First-principles data

At the r2SCAN level, Y3ZrZn4 (space group P4/mmm, No. 123) shows a mean Y Bader volume of 17.4 Å³, a mean Zr Bader volume of 18.1 Å³ and a mean Zn Bader volume of 25.4 Å³. According to r2SCAN+rVV10, K3Ba2UTe6 (space group C2/m) has a mean K Bader volume of 23.4 Å³, a mean Ba Bader volume of 29.5 Å³, a mean U Bader volume of 22.4 Å³ and a mean Te Bader volume of 55.2 Å³. According to r2SCAN, Ba2IF3 (space group P-3m1, No. 164) has a mean Ba Bader volume of 24.4 Å³, a mean I Bader volume of 50.0 Å³ and a mean F Bader volume of 14.6 Å³. According to r2SCAN, KNa2ZnF5 (space group Immm, No. 71) has a mean K Bader volume of 19.6 Å³, a mean Na Bader volume of 8.5 Å³, a mean Zn Bader volume of 8.1 Å³ and a mean F Bader volume of 15.7 Å³. According to r2SCAN+rVV10, LiBiP2Se6 (space group R-3, No. 148) has a mean Li Bader volume of 3.8 Å³, a mean Bi Bader volume of 24.1 Å³, a mean P Bader volume of 15.0 Å³ and a mean Se Bader volume of 32.6 Å³. According to r2SCAN, Sc2Tl (space group P6_3/mmc, No. 194) has a mean Sc Bader volume of 14.4 Å³ and a mean Tl Bader volume of 40.2 Å³. According to r2SCAN, La2Ir (space group Pnma, No. 62) has a mean La Bader volume of 24.9 Å³ and a mean Ir Bader volume of 35.2 Å³. At the r2SCAN level, LiSr2CuP2 (space group P-6m2) shows a mean Li Bader volume of 3.6 Å³, a mean Sr Bader volume of 19.1 Å³, a mean Cu Bader volume of 17.4 Å³ and a mean P Bader volume of 34.4 Å³. At the r2SCAN level, KNaHfF6 (space group P-31c, No. 163) shows a mean K Bader volume of 20.9 Å³, a mean Na Bader volume of 8.2 Å³, a mean Hf Bader volume of 9.8 Å³ and a mean F Bader volume of 18.5 Å³. According to r2SCAN, Sc2Ag2Zn15 (space group R-3m, No. 166) has a mean Sc Bader volume of 12.9 Å³, a mean Ag Bader volume of 18.8 Å³ and a mean Zn Bader volume of 15.1 Å³. According to r2SCAN+U, Rb2Na4Co2O5 (space group P42/mnm) has a mean Rb Bader volume of 25.5 Å³, a mean Na Bader volume of 8.9 Å³, a mean Co Bader volume of 15.3 Å³ and a mean O Bader volume of 18.6 Å³. According to r2SCAN+rVV10, KTl2In3Cl6 (space group C2/m, No. 12) has a mean K Bader volume of 20.6 Å³, a mean Tl Bader volume of 32.3 Å³, a mean In Bader volume of 31.0 Å³ and a mean Cl Bader volume of 33.4 Å³.